CoTi<sub>2</sub>Se<sub>4</sub> (space group No. 12)
functional: DFT-r2SCAN
D(E) averaged from about 0.2 eV below to about 0.2 eV above E<sub>F</sub>: 0.472 states/eV per atom
DOS spin polarization near E<sub>F</sub>: -63.86 %
maximum local spin moment: 1.930 μ_B

HfMo<sub>2</sub>S<sub>8</sub> (space group No. 164)
functional: rVV10
CBM effective mass: 0.81 m0

HfZr5C3N3 (space group Cm), -3.6% biaxial strain in the (001) plane, other dimensions held
functional: DFT-r2SCAN
computed band gap: 0.00 eV

CoPd<sub>3</sub>Ni<sub>4</sub> (space group No. 139)
functional: PET-OMat-S (machine-learned potential)
bulk modulus: 181 GPa

PbZrO<sub>3</sub> (space group No. 38), -0.75% [001] uniaxial strain
functional: r²SCAN+SOC
hole conductivity effective mass (directional harmonic mean): 0.609 m0
energy difference ΔE with respect to the unstrained lattice: 0.365 meV per atom
uniaxial stress σ (positive in tension): -1.062 GPa

Sc<sub>4</sub>PdAu<sub>2</sub>Ga (space group No. 166)
functional: DFT-r2SCAN
E<sub>form</sub>: -0.84 eV/atom

Pb<sub>2</sub>CuInO<sub>3</sub>S (space group No. 129)
functional: SG4
hole conductivity effective mass (directional harmonic mean): 2.091 m0
median photon energy of the optical transitions: 3.819 eV

InPtAu<sub>6</sub> (space group No. 139)
functional: DFT-r2SCAN
E<sub>form</sub>: -0.12 eV/atom

La<sub>6</sub>CuAgAl<sub>6</sub>Si<sub>4</sub> (space group No. 189)
functional: PET-MAD-S 1.6 (machine-learned potential)
G<sub>H</sub>: 24.27 GPa
E<sub>VRH</sub>: 64.81 GPa
elastic tensor component C<sub>11</sub>: 76.15 GPa
elastic tensor component C<sub>12</sub>: 56.12 GPa
elastic tensor component C<sub>13</sub>: 52.79 GPa
elastic tensor component C<sub>33</sub>: 126.5 GPa

MgTi3C (space group Pm-3m), on the lattice of MgZr3C
functional: DFT (LDA)
D(E) averaged from about 0.2 eV below to about 0.2 eV above E<sub>F</sub>: 0.835 states/eV per atom

K<sub>3</sub>AsS<sub>4</sub> (space group No. 217)
functional: DFT-PBEsol
E<sub>form</sub>: -0.87 eV/atom

C12H9NOS2 (space group P21/c), at 2 GPa
functional: PBEsol+D3(BJ)
CBM effective mass: 3.68 m0

CdGa<sub>4</sub>Sb<sub>4</sub>S (space group No. 160), +2.4% [11-20] uniaxial strain
functional: DFT-HSE06
computed band gap: 0.63 eV

MgHg<sub>2</sub>S<sub>3</sub> (space group No. 8), atomic ordering with Cm symmetry
functional: PET-OMAD-S (machine-learned potential)
G<sub>H</sub>: 15.59 GPa
E<sub>VRH</sub>: 42.87 GPa
ω<sub>max</sub>(Γ) of the simulation cell: 337.8 cm-1
energy difference ΔE with respect to the Cc ordered configuration: 1.160 meV per atom
Poisson's ratio ν<sub>H</sub> in the Hill approximation: 0.375
polycrystalline P-wave velocity: 3.624 km/s

Sn4STe3 (space group R3m)
functional: DFT-PBEsol
remark: without LO-TO splitting
top zone-centre optical mode: 184 cm-1

Ba<sub>2</sub>CuO<sub>3</sub> (space group No. 71), +2.4% [010] uniaxial strain
functional: DFT-r2SCAN
maximum distance from Cu to its first-shell neighbors: 2.107 Å
average transverse strain: -0.641 %

In<sub>3</sub>Ga<sub>4</sub>P<sub>3</sub>Sb<sub>4</sub> (space group No. 160), +1.5% [0001] uniaxial strain
functional: PET-MAD-S 1.6 (machine-learned potential)
energy difference ΔE with respect to the unstrained lattice: 1.880 meV per atom
uniaxial stress σ (positive in tension): 1.452 GPa

MgPo (space group No. 216)
functional: DFT-r2SCAN
CBM effective mass: 0.11 m0

Rb<sub>2</sub>Sb<sub>2</sub>TeSe<sub>3</sub> (space group No. 1)
functional: mTASK
hole conductivity effective mass (directional harmonic mean): 2.758 m0

CuAgGaBO4 (space group I-4), on the lattice of NaAgGaBO4
functional: vdW-DF-cx
computed band gap: 0.00 eV

Mg<sub>2</sub>PbO<sub>4</sub> (space group No. 12)
functional: DFT (LDA)
CBM effective mass: 0.23 m0

Cr5AlSi4 (space group P4/mmm)
functional: PET-OMat-S (machine-learned potential)
bulk modulus: 130 GPa

AgPS (space group Pnma), +3% shear strain between [010] and [100]
functional: TM
energy difference ΔE with respect to the unstrained lattice: -0.424 meV per atom
shear stress: -0.179 GPa

CdHg<sub>4</sub>STe<sub>4</sub> (space group No. 44)
functional: optPBE-vdW
computed band gap: 0.00 eV